r2SCAN run on Pt₂ScZn [Fm-3m, No. 225] finished: magnetic moment = 0.00 μ_B/atom